Computed values

## a-ZrO₂ covered by largely disordered Ca₃Ir, with 4.5 interfacial O atoms per nm²
r²SCAN results
remark: a learned potential made the glass; this method failed its lab check
eWF: 3.584 eV